Crystal; Case; Method; Remark; Result
slab model of the orthorhombic Pca21 ZrO2 (111) surface (free-standing, 6 cation layers); polar axis c, with 1 × (OH⁻ added on the positive face and H⁺ added on the negative face), doped with 1 La for Zr and 1 interstitial H per 46 Å² cell, dopants in the outermost cation layer at the polarization's negative face; LDA on r2SCAN+rVV10 geometries; "not checked against measurements; sensitive to the arrangement of H"; change in vacuum-level offset upon doping (positive-polarization face minus negative-polarization face) 0.97 eV
t-HfO2 (101) slab in vacuum (P42/nmc, 6 cation layers); indexed on a 3.6 × 3.6 × 5.2 Å cell, 2 H2O adsorbed on each face, 2 Gd substituting for Hf and 1 O vacancy per 45 Å² cell, dopants in the central layers; LDA on r2SCAN+rVV10 geometries; "not checked against measurements; the doped film is only metastable; sensitive to the arrangement of H; its sign can depend on which middle layer the dopants took"; doping-induced shift in the vacuum-level offset (high-E_vac side minus low-E_vac side, as assigned before doping) 0.73 eV
slab model of the orthorhombic Pca21 Hf0.5Zr0.5O2 (100) surface (free-standing, 6 cation layers); c-axis polar, Hf and Zr planes alternating, 1×2 supercell, no adsorbates, 2 Sm replacing Hf plus 1 O vacancy per 51 Å² cell, dopants in the mid-film layers; r2SCAN on r2SCAN+rVV10 geometries; "not checked against measurements; the doped film is only metastable; includes a rearrangement of a face; its sign can depend on which middle layer the dopants took"; doping-induced shift in the vacuum-level offset (high-E_vac side minus low-E_vac side, as assigned before doping) -0.46 eV
slab model of the orthorhombic Pca21 ZrO2 (001) surface (free-standing, 6 cation layers); polar axis ∥ c, 1×2 cell (53 Å²), per cell: 2 OH⁻ added on the (+) face, as many H⁺ on the (−) face, 1 mid-film Zr replaced by Ca, 1 O vacancy; r2SCAN on r2SCAN+rVV10 geometries; "not checked against measurements; includes a rearrangement of a face; sensitive to the arrangement of H; its sign can depend on which middle layer the dopants took"; change in vacuum-level offset upon doping (positive-polarization face minus negative-polarization face) -1.27 eV
a free-standing (001) film of 6 cation layers cut from polar orthorhombic (Pca21) ZrO2; polar axis c, 1×2 cell, with 2 × (OH⁻ added on the positive face and H⁺ added on the negative face), doped with 2 Nd for Zr and 1 O vacancy per 53 Å² cell, dopants in the outermost cation layer at the polarization's positive face; PBEsol on r2SCAN+rVV10 geometries; "not checked against measurements; includes a lasting rearrangement of the host; sensitive to the arrangement of H"; change in vacuum-level offset upon doping (positive-polarization face minus negative-polarization face) -0.29 eV
slab model of the orthorhombic Pca21 HfO2 (111) surface (free-standing, 6 cation layers); P ∥ c, 1 × (OH⁻ at +P, H⁺ at −P), 2 La_Hf + 1 V_O per 45 Å² cell, dopants mid-film; PBEsol on r2SCAN+rVV10 geometries; "not checked against measurements; sensitive to the arrangement of H; its sign can depend on which middle layer the dopants took"; change in vacuum-level offset upon doping (positive-polarization face minus negative-polarization face) -0.02 eV
a free-standing (101) film of 6 cation layers cut from tetragonal (P42/nmc) Hf0.5Zr0.5O2; indexed on a 3.6 × 3.6 × 5.2 Å cell, Hf and Zr in alternate planes, with 2 H2O taken up on each face, doped with 1 Sr for Hf and 1 O vacancy per 45 Å² cell, dopants in the middle layers; r2SCAN on r2SCAN+rVV10 geometries; "not checked against measurements; sensitive to the arrangement of H; its sign can depend on which middle layer the dopants took"; doping-induced shift in the vacuum-level offset (high-E_vac side minus low-E_vac side, as assigned before doping) -0.08 eV
a free-standing (101) film of 6 cation layers cut from tetragonal (P42/nmc) Hf0.5Zr0.5O2; indexed on a 3.6 × 3.6 × 5.2 Å cell, Hf and Zr in alternate planes, with 2 H2O taken up on each face, doped with 1 La for Hf and 1 interstitial H per 45 Å² cell, dopants in the outermost cation layer at the face with the higher vacuum level before doping; r2SCAN+rVV10; "not checked against measurements; sensitive to the arrangement of H"; doping-induced shift in the vacuum-level offset (high-E_vac side minus low-E_vac side, as assigned before doping) -0.91 eV